Simulation summary

| crystal | system | method | work function [eV] |
|---|---|---|---|
| Hf<sub>2</sub>Te<sub>3</sub>S<sub>3</sub> | point defect Zr<sub>Hf</sub> (10-fold site) in a sheet, 25% Zr-doped, at an in-plane biaxial strain of +1% | r²SCAN+D3(BJ)-ATM | 4.80 |